Computed values

DFT (PBEsol) run on HgS2Sn (P-3m1, #164), (11-20) face, 9.1 Å slab finished: electron affinity (EA) = 4.87 eV
PBEsol+DMFT run on CGaV2 (P63/mmc, #194) finished: largest local d moment surviving at long times in the paramagnet = 0.142 Bohr magnetons, largest instantaneous d-shell moment m_inst = 1.794 Bohr magnetons